Simulation summary

r²SCAN+rVV10 run on amorphous Al2O3 with 7.2 OH/nm², inhibitor layer of benzotriazole (bound by benzotriazole + OH* → C6H4N3* + H2O), 1.11 nm² periodic slab model (remark: this method missed its lab check on layers' densities and losses; one patch of a glass that a learned potential made; the slab has a lower form) finished: stepwise reaction energy per added molecule for a coverage increase from 0 to 0.9 molecules/nm² = -0.63 eV, stepwise reaction energy per added molecule for a coverage increase from 0.9 to 1.8 molecules/nm² = -0.51 eV, stepwise reaction energy per added molecule for a coverage increase from 1.8 to 2.7 molecules/nm² = -0.56 eV, stepwise reaction energy per added molecule for a coverage increase from 2.7 to 3.6 molecules/nm² = -0.17 eV, stepwise reaction energy per added molecule for a coverage increase from 3.6 to 4.5 molecules/nm² = 0.78 eV
r²SCAN+rVV10 run on P21/c HfO2 with 3.12% of the cations replaced by Ca and 6.25% by Nb, fully relaxed, single Hf29Nb2CaO64 SQS finished: theoretical density = 9.742 g/cc, effective polar-mode frequency = 341 cm-1
rev-vdW-DF2 run on Mo(CH3C(CH2)(CH3)N)((CH3)3CN)(N(CH3)2)2 adsorbed on Si-terminated hexagonal MoSi2(10-11) (remark: some starts fell apart, so it may be short-lived) finished: r(C–H) within the adsorbate = 1.15 Å, longest C-C bond length in the adsorbate = 1.55 Å, longest Mo-N bond length in the adsorbate = 2.42 Å, longest C-N bond length in the adsorbate = 1.53 Å
ωB97M-V//ωB97X-D3(BJ) run on CF3CF2CH3⁺(g) → CF3CF2CH2⁺(g, rearranged) + H(g), parent molecule: 1,1,1,2,2-pentafluoropropane (remark: not checked against measurements) finished: 0 K dissociation energy = 1.11 eV
DFT (r2SCAN) run on RuAl (space group Pm-3m), under uniaxial tension along [110], all other stress components relaxed (remark: run without spin, though a magnetic state lies lower at the highest stress; past the first instability in r2SCAN) finished: volume strain ε_V in tension at ε = 32.5% = 21.8 %
ωB97M-V//ωB97X-D3(BJ) run on gaseous SiF2(NCO), name: difluoro(isocyanato)silicon finished: RMS radius of the vertically ionized orbital = 1.7 Å
hybrid DFT (HSE06) run on interstitial O in amorphous InGaZnO4, at a site where it rests at charge 0 as a peroxide ion, with O bonded to Ga at 1.94 Å, Ga at 2.32 Å, and O bonded to Ga at 1.89 Å, Zn at 2.27 Å, Zn at 2.36 Å (remark: a learned potential made the glass; not checked against measurements, and a related check on crystals missed; a single hole may be bound too weakly; one site in one model) finished: effective Hubbard correlation energy U of the defect = -1.12 eV
hybrid DFT (HSE06) run on single Cl-for-O substitution in an amorphous oxide with cation composition In:Ga:Zn = 4:1:1, at the oxygen site with four indium nearest neighbours at 2.12, 2.15, 2.17 and 2.20 Å prior to defect formation (remark: a learned potential made the glass; not checked against measurements; one site in one model) finished: ΔE_rxn of O vacancy filling (½Cl2 reference, charge 0 → +1, E_F = E_C, negative when favored) = -1.61 eV, ΔE_rxn of O vacancy filling (½Cl2 reference, charge +2 → +1, E_F = E_C, negative when favored) = -0.32 eV
hybrid DFT (HSE06) run on low quartz (SiO2), N incorporated on the O sublattice, minimum-energy configuration at every charge state (remark: not checked against measurements) finished: rate of change of the formation energy with equibiaxial tensile strain in (001), charge -1, Fermi level at the top of the valence band = -20 meV/%, lowest slope of formation energy vs. tensile strain among defect orientations, uniaxial stress along [100], charge -1, Fermi level at the valence band maximum = -17 meV/%, maximum strain derivative of the defect formation energy over orientations, uniaxial tension along [100], charge state -1, Fermi level at the VBM = -5 meV/%
rev-vdW-DF2 run on reaction Rh(CH3CH(CH2)CH3)* → Rh* + CH3CH(CH2)CH3* on Al/Rh-terminated RhAl(110) finished: TS Rh···C distance (bond cleavage) = 3.98 Å, TS imaginary mode frequency with a frozen slab (absolute value) = 33 cm-1, net Bader charge on the adsorbate in the activated complex = -1.59 e, ZPE difference between transition state and initial state = -0.02 eV
LAK run on Mg5In2 (space group Ibam), r2SCAN structure, axes c < a < b finished: Sharvin conductance per unit area through the (001) plane = 0.471 ×10¹⁵ S/m², Sharvin conductance per unit area through the (100) plane = 0.475 ×10¹⁵ S/m², Sharvin conductance per unit area through the (010) plane = 0.509 ×10¹⁵ S/m², Sharvin conductance per unit area through the (110) plane = 0.495 ×10¹⁵ S/m², Sharvin conductance per unit area through the (101) plane = 0.491 ×10¹⁵ S/m², Sharvin conductance per unit area through the (011) plane = 0.476 ×10¹⁵ S/m²
DFT (r2SCAN) run on V (space group Im-3m), one carbon atom captured by a single vacancy, nearest neighbors of C: 6 V (remark: run without spin, though r2SCAN would give the crystal moments) finished: minimum C-V distance = 1.96 Å, d(C–nearest occupied ideal V site) = 1.38 Å, d(C–nearest vacant V site) = 3.5 Å
hybrid DFT (HSE06) run on wurtzite GaN (space group P63mc), Ge on Ga's site next to a vacancy of Ga, charge -1, spin 1/2, about Cs symmetry, nucleus: Ga with 4 N at 1.95 to 1.96 Å, 2.94 Å from the atom with the most spin finished: ⁶⁹Ga quadrupole coupling constant = 4.19 MHz, asymmetry parameter of the electric-field-gradient (EFG) tensor = 0.13, Voronoi spin population of the atom = -0.002 electrons, s-orbital spin population in the atom's PAW sphere = -0.001 electrons, integrated p spin density inside the atomic PAW sphere = -0.003 electrons
transition-state theory on rev-vdW-DF2//r²SCAN+rVV10 run on clean Mo(110), reaction [C4H10O3P]* + Ru(tmm)(CO)3 → [C4H10O3P]Ru(tmm)(CO)2* + CO (Ru(tmm)(CO)3 = tricarbonyl(trimethylenemethane)ruthenium) at a full inhibitor layer of butylphosphonic acid (bound by BuPO3H2 → PC4H10O3* + ½ H2; 5.9 per nm²), A = 1.54 nm², P = 10 Pa (remark: not checked against measurements; from a constrained structure, not a true saddle; with estimated vibrations) finished: Arrhenius activation energy of the reaction from the adsorbed state at 250 °C = 7.46 eV, log10(k/s⁻¹) from the adsorbed state at 250 °C = -61.1, log10 of the reaction probability per impingement at T = 250 °C = -77.1
TASK on r²SCAN geometries run on Sn-doped β-Ga2O3 (C2/m, 4.17% of Ga sites substituted, 1.6×10²¹ cm⁻³), periodic supercell, dopant charge state q = 0, site next to 6 O, undoped r2SCAN cell parameters, site point group m, SOC not included (remark: not checked against measurements; the Fermi level is uncertain) finished: penetration of the Fermi level into the conduction band = 1.253 eV
r²SCAN+rVV10 run on wurtzite CoO(0001) with 5.7 bridging OH per nm² (a model of cobalt's native oxide), reaction H2 → H* + H*, 1.40 nm² cell finished: r(H–O) for the bond formed, product structure = 0.99 Å, r(H–Co) for the bond formed, product structure = 1.62 Å
DFT (r2SCAN) run on amorphous In-Zn-O with In:Zn = 1:3, O atom (bonded to 2 In and 2 Zn; 3.82 Å from the defect) at interstitial H (charge -1; as a hydroxyl; nearest metals Zn at 2.3 Å, Zn at 2.4 Å, In at 2.7 Å, Zn at 2.7 Å and Zn at 2.8 Å) (remark: not checked against measurements; a learned potential made the glass; it may ionize in a larger cell; metals trap two of the electrons, and in HSE06 such forms are almost never as stable as charge +1; without the cell's charged background, about 0.2 eV higher per unit of positive charge; with the core hole its sign may differ) finished: initial-state chemical shift of the O 1s binding energy from its mean in the defect-free film = -0.04 eV, initial-state O 1s core-level binding energy shift relative to the same atom in the defect-free structure = -0.02 eV
ωB97M-V/SMD//B3LYP-D4 run on the aqueous oxidation of the Ge-Ge bond of GeH(OH)2-GeH3 (a cluster model of germanium) by HO2⁻, 3 further explicit waters, etchant at 1 mol/L, multistep oxidation (remark: this method missed its lab check) finished: electronic energy of the reactant complex relative to the isolated reactants = -50.0 kJ mol⁻¹, electronic energy of the first transition state (Ge-O bond formation) relative to the separated reactants = -32.9 kJ mol⁻¹, ΔE_el(separated reactants → intermediate adduct) = -47.0 kJ mol⁻¹, electronic energy of the post-reaction complex with respect to the separated reactants = -433.9 kJ mol⁻¹
CCSD(T)//ωB97X-D3(BJ) run on AlH(SiH3)⁻ formation by electron attachment to gas-phase AlH2(SiH3) with loss of a neutral hydrogen atom (remark: not checked against measurements) finished: minimum energy thermochemically required for the reaction at 0 K = 1.97 eV
HSE06 ΔSCF on r²SCAN geometries run on c-In2O3, defect pair of N incorporated on the O sublattice and an O vacancy, charge +1, atom: O with 4 In at 2.14 to 2.28 Å, 2.7 Å from the defect (remark: such values missed their lab check) finished: ΔE_B(O 1s) relative to the perfect crystal = 0.82 eV
transition-state theory on r²SCAN+rVV10 run on clean Ru(0001), trimethylaluminium adsorbed on a full inhibitor layer of bis(dimethylamino)dimethylsilane (bound by SiMe2(NMe2)2 → SiC6H17N2* + ½ H2; 1.9 per nm²), less one molecule per cell,, 1.57 nm² periodic slab model (remark: not checked against measurements; with estimated vibrations) finished: Arrhenius E_a for molecular desorption at 250 °C = 2.03 eV, log10 A (s⁻¹), molecular desorption, 250 °C = 18.5, log10 of the first-order rate constant for molecular desorption in s⁻¹ at 150 °C = -5.7, log10 of the first-order rate constant for molecular desorption in s⁻¹ at 250 °C = -1.1, log10 of the first-order rate constant for molecular desorption in s⁻¹ at 350 °C = 2.1
r²SCAN+rVV10 run on freestanding ZrO2 membrane with (101) faces and 8 cation layers, derived from the polar oIII polymorph (Pca2_1), polar axis ∥ c, double-sided H2O adsorption at 2 per 37 Å² per face (remark: not checked against measurements; it may have no barrier to the lower form; only metastable) finished: ECN of cation layer 1 from the P+ surface = 6.3, ECN of cation layer 2 from the P+ surface = 6.6, ECN of cation layer 3 from the P+ surface = 6.6, ECN of cation layer 4 from the P+ surface = 6.5, ECN of cation layer 5 from the P+ surface = 6.5, ECN of cation layer 6 from the P+ surface = 6.5
hybrid DFT (HSE06) run on H_i defect in amorphous In-Ga-Zn oxide, cation ratio In:Ga:Zn = 1:2:1, number of atoms: 171, sample index: 5, Fermi level: CBM, reference: ½H2 (remark: a learned potential made the glass; not checked against measurements; includes a lasting rearrangement of the glass) finished: lowest formation energy over all sites for a hydroxyl next to two trapped electrons at charge -1 = -0.54 eV
DFT (LDA) run on anatase TiO2 with 1 Be for Ti and 1 W for Ti in 8 formula units, lowest arrangement found, stress-free (remark: the same calculation in r2SCAN+rVV10 missed its lab check; the rutile cell is partly reconstructed; these methods wrongly put other TiO2 phases below rutile) finished: energy difference ΔE relative to the rutile structure = 11.9 meV per formula unit
DFT (r2SCAN) run on Mo3Al (space group Pm-3n), V_Al–H complex, nearest neighbors of H: 3 Mo finished: minimum H-Mo distance = 1.95 Å, H–vacancy distance (vacancy on the nearest ideal Al site) = 1.19 Å
G0W0 from r²SCAN + r²SCAN relaxation energies run on α-Si3N4, H incorporated on the N sublattice, 2a site, CN = 3 (Si), d_avg = 1.73 Å (remark: the host's gap may be too narrow; not converged with the cell's size; not checked against measurements) finished: (+2/0) transition level above the valence band = 1.92 eV
PBEsol + transition-state theory with r²SCAN vibrations run on OsAl (space group Pm-3m), stoichiometric crystal (remark: the same calculation in r2SCAN missed its lab check on diffusion in compounds; a lower path may exist) finished: Arrhenius activation energy of the Os net-transport diffusion coefficient (not the tracer one) at 300 °C = 4.50 eV, lg D of Os at 100 °C, mass-transport diffusivity rather than tracer diffusivity, D in cm² s⁻¹ = -62.2, lg D of Os at 300 °C, mass-transport diffusivity rather than tracer diffusivity, D in cm² s⁻¹ = -41.0, lg D of Os at 400 °C, mass-transport diffusivity rather than tracer diffusivity, D in cm² s⁻¹ = -35.1
scalar-relativistic PBE0 run on two-atom system of uncharged F and Hg in free space, energies in the center-of-mass system, classical scattering by the repulsive branch of the lowest state identified (remark: not checked against measurements) finished: momentum-transfer cross section at 100 eV = 3.36 Å², momentum-transfer cross section at 300 eV = 2.05 Å², momentum-transfer cross section at 1000 eV = 1.06 Å², momentum-transfer cross section at 3000 eV = 0.519 Å²
r²SCAN+rVV10 run on Nb(110) at a terrace loading of 3.3 F/nm², etch step *NbO + *F → NbOF(g) (the Nb is an adatom, and takes F from the terrace), in-plane supercell area: 1.23 nm2 (remark: not checked against measurements) finished: ΔE‡ = 0.57 eV, reverse barrier height referenced to the adsorbed products = 0.32 eV
r²SCAN on HSE06 geometries run on 4H-SiC, defect pair of O incorporated on the C sublattice and a Si vacancy, 4H polytype, charge 0, spin 1, on the hexagonal site of C and the quasi-cubic site of Si, about Cs symmetry, nucleus: O with 3 Si at 1.83 Å, part of the defect, 3.49 Å from the atom with the most spin finished: quadrupolar coupling constant χ of oxygen-17 = 6.79 MHz, Voronoi spin population of the atom = 0.002 electrons
hybrid DFT (HSE06) run on rock salt MgO, B incorporated on the Mg sublattice, charge 0, spin 1/2, about C3v symmetry, nucleus: B with 3 O at 1.53 Å and 3 Mg at 2.53 Å, part of the defect and with the most spin (remark: in a test radical the isotropic part was over 25% off the all-electron value) finished: A(¹¹B) principal value (smallest in magnitude) = 633 MHz, principal ¹¹B hyperfine coupling constant with the second-largest absolute value = 633 MHz, ¹¹B principal hyperfine component A_zz (largest in magnitude) = 747 MHz, core spin-polarisation contribution to the ¹¹B Fermi contact term = -35.0 MHz
r²SCAN with half a core hole run on amorphous In-Ga-O with In:Ga = 1:1, O atom (neighbours Ga at 1.86 Å (which has 3 O), Ga at 1.94 Å (5 O), In at 2.07 Å (7 O); 3.32 Å from the defect) at an O vacancy (charge 0; the missing O was bonded to 1 In and 2 Ga; nearest metals Ga at 1.6 Å, In at 1.6 Å, Ga at 2.7 Å, Ga at 3.0 Å and In at 3.2 Å) (remark: such values missed their lab check; a learned potential made the glass) finished: O K-edge XANES onset shift (same atom, with defect minus without) = -0.64 eV, O K-edge XANES centroid shift (same atom, with defect minus without) = -0.16 eV